Computed values

- 3C-SiC [No. 216], tungsten on the carbon site (W_C), charge +2, W relaxed off the site, no free-carrier scattering, 1e20 defects/cm³: r2SCAN + T-matrix and Boltzmann transport (remark: this method missed its lab check on dopants that give free carriers; the defect's scattering is probably a little low) mean phonon-defect scattering rate (2 THz) 5.1 ns⁻¹, mean phonon-defect scattering rate (3 THz) 120 ns⁻¹, mean phonon-defect scattering rate (4 THz) 730 ns⁻¹, mean phonon-defect scattering rate (6 THz) 100 ns⁻¹, mean phonon-defect scattering rate (8 THz) 200 ns⁻¹, mean phonon-defect scattering rate (12 THz) 150 ns⁻¹